| crystal | system | theory | remark | result |
|---|---|---|---|---|
| ZrO2(-111) (monoclinic, hydroxylated, bridging OH at 4.5 nm⁻²) | Ga atom (bonded to 3 C, and to O of the surface) of intact adsorbed GaEt3, adsorbed at an areal density of 0.75/nm² | PBEsol ΔSCF on r²SCAN+rVV10 geometries | not checked against measurements; a bond of the surface opens | shift in Ga 2p3/2 binding energy from Ga bonded to 3 C in gas-phase GaEt3 -2.15 eV |
| clean (10-10)-oriented GaN surface | surface Ga atom (bonded to 3 N, and to F of the adsorbate; 0.1 Å below the adsorbate-free surface's top heavy atom; Ga-N 1.83 to 1.93 Å, Ga-adsorbate F 1.98 Å) beside intact adsorbed WF6, adsorbed at an areal density of 1.01/nm² | PBEsol ΔSCF on r²SCAN+rVV10 geometries | its lab check passed, but had no case like this; partly dissociated, with a bond stretched by over 18% | Ga 2p3/2 BE shift from the substrate signal 0.47 eV |
| a-InGaZnO4 with OH coverage of 6.9 nm⁻² | surface Ga atom (bonded to 4 O, and to O of the adsorbate; 2.2 Å below the adsorbate-free surface's top heavy atom) beside the adsorbed product of the step O-HfCl3* + H2O → O-HfCl2(OH)* + HCl (earlier: HfCl4 binds at O-H and loses Cl as HCl), adsorbed at an areal density of 0.86/nm² | HSE06 ΔSCF on r²SCAN+rVV10 geometries | its lab check passed, but had no case like this; one small patch, and a learned potential made the glass; the surface is metastable, as it has a lower form; the product may have lower forms | Ga 2p3/2 BE shift from the substrate signal 0.24 eV |